{"formula": "α-quartz silica", "sg": "P3₂21, no. 154", "case": "S_O-V_O complex, net spin 1 μB at charge -1 and 0 μB at charge -2, in a metastable form at charge -2", "xc": "HISS", "remark": "the same atoms are lower as another defect; such values missed their lab check", "vertical photoionization energy (electron release from charge -2) [eV]": 2.42, "vertical emission energy if radiative (hole capture at charge -2) [eV]": 6.55}
{"formula": "amorphous InGaZnO4 with 6.9 OH per nm²", "case": "O atom (bonded to Mo; accepting an H bond from O) of intact adsorbed MoO2Cl2, coverage 0.86 per nm²", "xc": "r2SCAN on r2SCAN+rVV10 geometries", "remark": "one small patch, and a learned potential made the glass; the surface is metastable, as it has a lower form; partly dissociated, with a bond stretched by over 18%; at best metastable, as a reacted form is lower; a bond of the surface opens", "Bader charge of O (ground state) [e]": -0.87, "Bader charge of O (with the core hole, counting its charge) [e]": -0.59, "adsorbate's gain of Bader electrons with the core hole (which overstates the charge transfer)": 0.39}
{"formula": "bcc Mo(110) / fluorite AuAl2(110) junction", "case": "listed from the bottom up, matched at 4:1 surface cells, strained by up to 2.4%, close-packed rows parallel", "xc": "PBEsol", "remark": "the same calculation in r2SCAN missed its lab check; an idealized interface", "work of adhesion (between the lower Mo and the upper AuAl2) [J/m²]": 3.71}
{"formula": "interstitial molecular O₂ in amorphous In-Ga-Zn-O with In:Ga:Zn of 3:1:2", "case": "charge -2, as a peroxide ion, with O bonded to In at 2.41 Å, In at 2.51 Å, In at 2.54 Å, and O bonded to Ga at 2.03 Å, Zn at 2.09 Å, In at 2.29 Å", "xc": "r²SCAN", "remark": "a learned potential made the glass", "O-O bond length [Å]": 1.489, "highest harmonic wavenumber of the defect's atoms, with the host held [cm-1]": 840, "mean Bader charge of that O [e]": -0.72}
{"formula": "dissociation of adsorbed Hf(NH₂)I₄ into adsorbed Hf(NH)I₄ and H on the Hf/N-terminated HfN(100) surface", "xc": "harmonic transition-state theory on RPBE//rev-vdW-DF2", "remark": "the program warned about an electronic state", "log10 of the forward rate constant in s⁻¹ (200 °C)": -0.4, "log10 of the forward rate constant in s⁻¹ (300 °C)": 1.9, "log10 of the forward rate constant in s⁻¹ (400 °C)": 3.5, "log10 of the backward rate constant in s⁻¹ (300 °C, per site at unit coverages)": -3.3}
{"formula": "gaseous La(SH)3⁺", "case": "doublet, cation of: tris(sulfanyl)lanthanum", "xc": "ωB97X-D3(BJ)", "zero-point energy [eV]": 0.716, "lowest harmonic wavenumber [cm-1]": 64, "highest harmonic wavenumber [cm-1]": 2744}
{"formula": "gaseous Zn(SH)2", "case": "name: bis(sulfanyl)zinc", "xc": "ωB97X-D3(BJ)", "zero-point energy [eV]": 0.495, "lowest harmonic wavenumber [cm-1]": 101, "highest harmonic wavenumber [cm-1]": 2743}
{"formula": "W(CO)₃⁺ formation via neutral loss of PH₃ from W(CO)₃(PH₃)⁺ in the gas phase", "xc": "ωB97M-V//ωB97X-D3(BJ)", "remark": "not checked against measurements; far from the other functionals", "dissociation energy at 0 K [eV]": 2.05}